Relaxed structures from a DFT study of these cases:
- Ca5Hf4O13 (Cmc21)
- Ruddlesden-Popper Ca5Hf4O13; stress-free
- perovskite CaHfO3; stress-free
- rock-salt CaO; stress-free

They can include metastable forms, forms that only their symmetry keeps from distorting, and reference structures, such as a clean host or a free molecule. Many lattices were held, and may come from another functional. Learned potentials proposed many of the starting structures, and made any amorphous part.

A crystal, started in the Ruddlesden–Popper n = 4 structure (Ca5Hf4O13), relaxed in PBEsol with the lattice free:
{"group": "Cmc2_1", "cell": {"a": 35.582, "b": 5.556, "c": 5.729}, "sites": [["Ca", "4a", 0, 0.2629, 0.4461], ["Ca", "8b", 0.111, 0.238, 0.5475], ["Ca", "8b", 0.2184, 0.2431, 0.4399], ["Hf", "8b", 0.0557, 0.2501, 0.9968], ["Hf", "8b", 0.1676, 0.2507, 0.9949], ["O", "4a", 0, 0.1434, 0.0368], ["O", "8b", 0.0432, 0.4485, 0.6975], ["O", "8b", 0.0683, 0.051, 0.2952], ["O", "8b", 0.1113, 0.356, 0.9568], ["O", "8b", 0.1552, 0.0546, 0.2999], ["O", "8b", 0.1794, 0.4474, 0.6975], ["O", "8b", 0.2228, 0.1515, 0.0397]]}

A crystal, started in the Ruddlesden–Popper n = 4 structure (Ca5Hf4O13), relaxed in r2SCAN+rVV10 with the lattice free:
{"group": "Cmc2_1", "cell": {"a": 35.63, "b": 5.559, "c": 5.73}, "sites": [["Ca", "4a", 0, 0.2624, 0.4464], ["Ca", "8b", 0.111, 0.2382, 0.5476], ["Ca", "8b", 0.2183, 0.2439, 0.4404], ["Hf", "8b", 0.0557, 0.2501, 0.997], ["Hf", "8b", 0.1674, 0.2506, 0.995], ["O", "4a", 0, 0.145, 0.0359], ["O", "8b", 0.0434, 0.4482, 0.6975], ["O", "8b", 0.068, 0.0513, 0.2956], ["O", "8b", 0.1112, 0.3546, 0.9581], ["O", "8b", 0.1552, 0.0541, 0.2991], ["O", "8b", 0.179, 0.4475, 0.6976], ["O", "8b", 0.2227, 0.1532, 0.0382]]}

A crystal, started in the Ruddlesden–Popper n = 4 structure (Ca5Hf4O13), relaxed in LDA with the lattice free:
{"group": "Cmc2_1", "cell": {"a": 35.208, "b": 5.498, "c": 5.685}, "sites": [["Ca", "4a", 0, 0.2641, 0.4437], ["Ca", "8b", 0.1111, 0.2369, 0.55], ["Ca", "8b", 0.2185, 0.2447, 0.4378], ["Hf", "8b", 0.0558, 0.2501, 0.9969], ["Hf", "8b", 0.1677, 0.2505, 0.9948], ["O", "4a", 0, 0.1402, 0.0387], ["O", "8b", 0.0428, 0.4475, 0.6969], ["O", "8b", 0.0687, 0.052, 0.296], ["O", "8b", 0.1114, 0.3592, 0.9551], ["O", "8b", 0.1549, 0.0556, 0.3005], ["O", "8b", 0.1799, 0.4466, 0.6969], ["O", "8b", 0.223, 0.1483, 0.0412]]}
